| compound | space group | system | method | remark | result |
|---|---|---|---|---|---|
| W2As3 | C2/m | Si substituting for As (site 2 of 3), 8.33% Si | TPSS | - | DOS within ~0.4 eV of E_F 0.407 states/eV per atom |
| cubic NaAgO(110) slab | #216 | d_slab = 4.0 Å | DFT-PBE | - | surface energy 0.27 J m-2 |
| monoclinic Nb5V2 | #12 | - | PET-OMat-S (machine-learned potential) | - | formation energy 0.06 eV/atom |
| SnGeSeTe | R3m | - | revPBE | doubtful | hole effective mass m_h* harmonically averaged over directions 0.206 m_e |